DFT results

compound, space group, system, theory, remark, result
GaGeLaZn2, Imm2, "(010) surface plane, film thickness 4.3 Å", DFT (r2SCAN), -, surface energy 1.0 J/m2
melilite-type MnO7Si2Sr2, -, "neutral Sr-on-Mn antisite (Sr_Mn), supercell of 48 atoms", DFT (PBEsol), -, net spin moment of the cell 15 μB; largest spin moment on one atom 4.033 μB
FeLiO8W2, C2/c, "Fe-site Sn (Sn_Fe), 1 out of 4", r²SCAN+rVV10, not the ground state, net spin moment of the cell 14 μB; largest spin moment on one atom 3.920 μB
ordered Mg0.25Cd0.125Zn0.625O, P3m1, "neutral Cd-on-Zn antisite (Cd_Zn) (site 3 of 5), supercell of 64 atoms", DD-RSH-CAM, -, calculated widest gap near the Fermi level 2.834 eV; calculated gap between filled and empty levels 2.834 eV
As2Cu2LaSr, P-3m1, -, DFT (PBEsol), -, density of states within about 0.4 eV of the Fermi level 0.356 states/eV per atom
La9MgSn2, P4/mmm, "neutral La vacancy (V_La) (site 4 of 4), supercell of 24 atoms", DFT (PBEsol), -, density of states within about 0.4 eV of the Fermi level 1.261 states/eV per atom
CuPY, P-6m2, "(11-20) surface plane, film thickness 11.7 Å", v2-sregTM, -, calculated band gap 0.0 eV
vanadyl dibromide (VOBr2), Immm, -, HISS, -, net moment 0.2 μB/atom
Sn2GeS2Se4, C2/m, "sheet, 1 layer", HSE06+D3, "doubtful: differences from other cells or methods may come from unequal k-meshes, smearings or other settings", calculated smallest direct gap 1.274 eV
Pd2VZn, P4/mmm, "(110) surface plane, film thickness 7.7 Å", MS-B86bl, -, calculated band gap 0.0 eV
CoCu2Zr, I4/mmm, "neutral Co-on-Cu antisite (Co_Cu), 36-atom supercell, referenced to the pure elements", DFT (r2SCAN), -, defect formation energy 0.3 eV
Hf2InC MAX phase, P63/mmc, -, DFT (r2SCAN), -, density of states within about 0.4 eV of the Fermi level 0.250 states/eV per atom
lead(IV) sulfide (PbS2), Pa-3, -, HSE12, -, calculated smallest direct gap 2.138 eV
Cu3AsSe4, I-42m, "B replacing Cu (site 1 of 2), 1 in 12", DFT (r2SCAN), -, substitution energy 0.8 eV
ordered Hg0.8Zn0.2Se0.4Te0.6, Cm, "neutral Te vacancy (V_Te) (site 3 of 3), 30-atom supercell, referenced to the pure elements", r²SCAN+D4, doubtful: a reported test of magnetic order or of stability may not show what is said of it, defect formation energy 1.6 eV
TaMo3, C2/m, "(100) surface, 6.3 Å film", PET-MAD-S 1.6 (machine-learned potential), -, surface energy 3.4 J/m2
lanthanum tantalate (LaTaO4), I4_1/a, -, hybrid DFT (HSE06), -, calculated band gap 6.2 eV
ordered Cd0.125Zn0.875S0.75Se0.25, P1, "neutral Zn vacancy (V_Zn) (site 7 of 7), 32-atom supercell, referenced to the pure elements", SevenNet-0 (machine-learned potential), -, defect formation energy 3.0 eV
Al2GeLa2, Cmcm, "(100) surface plane, film thickness 6.1 Å", rMS-RPBEl, "doubtful: the cells may differ in a second way, such as a distortion that only some of them made, so their differences needn't come from the stated change", work function 3.0 eV
PRhTa, Pnma, "(010) surface plane, film thickness 5.6 Å", DFT (r2SCAN), -, mean distance to the nearest neighbour 2.397 Å; distance between the film's outermost nuclei 3.977 Å; shortest distance between two atoms 2.269 Å
Ti4MnRh3, P4/mmm, -, mBEEF, doubtful: it includes the strain energy of another functional's geometry, energy of formation -0.7 eV/atom
Al2AsIn4N5, Cm, "neutral In-on-Al antisite (In_Al) (3-fold site), supercell of 36 atoms", hybrid DFT (HSE06), -, density of states within about 0.4 eV of the Fermi level 0.052 states/eV per atom
Hf2In5, P4/mbm, "(100) surface plane, film thickness 5.1 Å", r²SCAN+SOC, -, density of states within about 0.2 eV of the Fermi level 0.654 states/eV per atom
1T-palladium ditelluride, -, "Te-site S (S_Te), 1 out of 36", vdW-DF3-opt1, -, density of states within about 0.4 eV of the Fermi level 0.500 states/eV per atom